Simulation summary

- Ba4IrCuZn2 (space group P-6m2), (11-20) surface, 11.1 Å film: hybrid DFT (HSE06) work function Φ 2.5 eV
- PdSnSe3, phosphorus dopant on a selenium site (next to 3 Pd) in a sheet, on 1 of 12 sublattice sites: TM (remark: doubtful: it includes the strain energy of another functional's geometry) substitution energy E_sub 0.4 eV
- TiNbCN (space group #12), tin dopant on a titanium site (next to 5 C and 1 N), on 1 of 12 sublattice sites: DFT (r2SCAN) N(E) within ~0.4 eV of E_F 0.347 states/eV per atom
- ZrIn2Ga (space group #123), neutral indium vacancy, 32-atom supercell, referenced to the pure elements: DFT (r2SCAN) defect formation energy 0.6 eV